AuCN (R3m) by r2SCAN+rVV10 => volume 17.8 Å³/atom
Al₂Ga₃N₃P₂ (Cm, #8) by PBEsol => volume 14.1 Å³/atom
hafnium tin platinum sulfide HfSnPt₂S₈ (P2/m, #10) by rev-vdW-DF2 => volume 20.6 Å³/atom
tantalum chromium carbide Ta₄Cr₃C₇ (R3, #146), 120° magnetically ordered state by PBEsol => volume 10.0 Å³/atom